SbAsSe4 [Cm] by r2SCAN meta-GGA (remark: doubtful: it includes the strain energy of another functional's geometry) => mixing energy relative to AsSe2 and SbSe2 in the C2/m structure 7.196 meV per atom
monoclinic ScInGaN3 [C2], neutral In vacancy (site 1 of 2), 36-atom supercell, elemental reference states by DFT-LDA (remark: doubtful: it includes the strain energy of another functional's geometry) => energy of formation 4.70 eV